Simulation summary

Task: estimate the DFT-r2SCAN result for Hf6Zn6N(111) surface (#227) (remark: on the second side of (111), with the saddle 0.41 eV below the gas).
Answer: dissociative adsorption barrier of gas-phase H2 (r2SCAN) 0 eV

Task: estimate the DFT-r2SCAN result for RbSc2Hf4B10O2 (#156).
Answer: theoretical band gap E_g 0.00 eV

Task: estimate the DFT-r2SCAN result for Mg2GeSeBr2Cl2 (P3m1).
Answer: incompressibility 15 GPa

Q: What does DFT-r2SCAN give for CuIr15O36 (#10)?
A: The incompressibility is 163 GPa.

Q: What does DFT-r2SCAN give for Sc3Se4 (#65)?
A: The shear modulus is 46 GPa and the elastic modulus (E) is 111 GPa.

Q: What does DFT-r2SCAN give for Er9Zr2Co2Ni6Bi11(001) surface (#5) (remark: on (001), C next to Ni, H to Er and Ni)?
A: The dissociative adsorption barrier of gas-phase CH4 (r2SCAN) is 0.23 eV, the ΔE‡_diss(CH4*, r²SCAN) is 0.45 eV, the transition-state energy E_TS for dissociative adsorption of CH4 (r²SCAN) is 0.23 eV and the r2SCAN dissociative adsorption energy of CH4 (adjacent fragments) is -0.11 eV.

Q: What does r2SCANh give for AgRhO3 (#2)?
A: The theoretical smallest direct band-gap energy E_g,dir is 0.55 eV, the density ρ is 6.81 g cm⁻³ and the signed distance to the hull of all other phases (positive above) is 117 meV atom⁻¹.

Task: estimate the r2SCANh result for Mg11HfBeSi11As24 (P1).
Answer: mean atomic volume 23.2 A^3/atom

Q: What does DFT-HSE06 give for thortveitite-type indium disilicate?
A: The E_form is -2.35 eV per atom.

Task: estimate the DFT-HSE06 result for LaInN2 (I-42d).
Answer: magnetization M 0.00 Bohr magnetons per atom

Task: estimate the a fit to the RPA's screening (on r2SCAN's bands) result for Ca3Cd2As2S2 (R-3m).
Answer: screening wavenumber 1.24 Å⁻¹

Task: estimate the DFT-r2SCAN result for Nd4C3O4 (#2).
Answer: density ρ 6.20 g cm⁻³

Q: What does DFT-r2SCAN give for Cs2Zr27Bi18N18 (#12)?
A: The mean atomic volume is 22.6 A^3/atom.

Q: What does DFT-r2SCAN give for ScZrCo2Si2 (#31)?
A: The mean atomic volume is 14.7 A^3/atom.

Task: estimate the DFT-r2SCAN result for Hg4Zr11N10 (#164).
Answer: magnetization M 0.00 Bohr magnetons per atom

Task: estimate the DFT-r2SCAN result for BaCaCdGa2GeO8 (#7).
Answer: mean atomic volume 14.5 A^3/atom